Simulation summary

1. W2AlN3 in Immm, at 8 GPa: PBEsol cell volume per atom 9.2 Å3/atom
2. Co2Pd in P-3m1: MACE-MPA-0 (machine-learned potential) cell volume per atom 12.7 Å3/atom